{"compound": "BiGaO3", "space_group": "Pcca", "system": "(001) surface, 5.0 Å film", "method": "PET-OMat-S+D3(BJ) (machine-learned potential)", "surface energy σ [J m-2]": 1.12}
{"compound": "CdHg4Se4Te", "space_group": "I-4m2", "system": "(100) surface, 8.8 Å film", "method": "DFT (PBEsol)", "surface energy σ [J m-2]": 0.20}
{"compound": "Hf5VRu4(110)", "space_group": "P4/mmm", "system": "6.8 Å thin film", "method": "DFT (PBEsol)", "remark": "doubtful", "surface energy σ [J m-2]": 2.44}
{"compound": "Hf2Ga2Al(100)", "space_group": "Fdd2", "system": "4.7 Å thin film", "method": "HSE06 hybrid DFT", "remark": "doubtful: it includes the strain energy of another functional's geometry", "surface energy σ [J m-2]": 1.74}
{"compound": "Ta5W4Ru(110)", "space_group": "P4/mmm", "system": "9.0 Å thin film", "method": "DFT (PBEsol)", "surface energy σ [J m-2]": 3.12}
{"compound": "Zr2CoNi(010)", "space_group": "P21/m", "system": "6.0 Å thin film", "method": "HSE06 hybrid DFT", "remark": "doubtful: it includes the strain energy of another functional's geometry", "surface energy σ [J m-2]": 2.03}
{"compound": "LaNi2SbN(100)", "space_group": "Cmcm", "system": "7.5 Å thin film", "method": "DFT (PBEsol)", "surface energy σ [J m-2]": 1.28}
{"compound": "PdNiCu4(110)", "space_group": "P4/mmm", "system": "9.4 Å thin film", "method": "r2SCAN meta-GGA", "surface energy σ [J m-2]": 1.81}
{"compound": "ordered Ga0.5Al0.5Bi(11-20)", "space_group": "R3m", "system": "4.5 Å thin film", "method": "N12", "remark": "doubtful: it includes the strain energy of another functional's geometry", "surface energy σ [J m-2]": 0.28}
{"compound": "MnP-type PdSi", "space_group": "Pnma", "system": "(110) surface, 8.7 Å film", "method": "DFT (PBEsol)", "surface energy σ [J m-2]": 1.58}
{"compound": "Al5Se8(001)", "space_group": "F-43m", "system": "10.4 Å thin film", "method": "TM", "remark": "doubtful: it includes the strain energy of another functional's geometry", "surface energy σ [J m-2]": 0.23}
{"compound": "Hf2NbC3(001)", "space_group": "I4/mmm", "system": "13.6 Å thin film", "method": "DFT (PBEsol)", "surface energy σ [J m-2]": 1.91}